Calculated properties

With DFT-r2SCAN, we obtain for Ca2GaGe (calcium gallium germanide) [Amm2, No. 38] a phonon-limited resistivity at 300 K along the most conductive direction (r2SCAN) of 15.77 μΩ-cm.